According to GFN1-xTB (tight binding), orthorhombic ordered InAs0.75Sb0.25 [Pmm2, No. 25] (remark: without LO-TO splitting) has a top zone-centre optical mode of 225 cm-1.

According to r2SCAN meta-GGA, orthorhombic Hf4PdZn [Cmmm, No. 65] (remark: without LO-TO splitting) has a top zone-centre optical mode of 173 cm-1.

At the GGA-PBEsol level, PdCuSc2 [Fm-3m] (on the lattice of PdCuAl2) (remark: without LO-TO splitting) shows a top zone-centre optical mode of 320 cm-1.

According to GGA-PBEsol, LaLu3Se4F4 [Imm2] (remark: without LO-TO splitting) has a top zone-centre optical mode of 379 cm-1.

According to MACE-MPA-0 (machine-learned potential), orthorhombic AlHf2Si2 [Immm, No. 71] (remark: without LO-TO splitting) has a top zone-centre optical mode of 387 cm-1.

According to HSE06 hybrid DFT, tetragonal HfNNb2 [P4/nmm, No. 129] (remark: without LO-TO splitting) has a top zone-centre optical mode of 546 cm-1.

At the GGA-PBEsol level, 2H-barium nickelate [P6_3/mmc, No. 194] (-3% [0001] uniaxial strain) (remark: without LO-TO splitting) shows a top zone-centre optical mode of 671 cm-1.

At the HSE06 hybrid DFT level, tetragonal Mo2Si8TiW [P4/mmm, No. 123] (remark: without LO-TO splitting) shows a top zone-centre optical mode of 442 cm-1.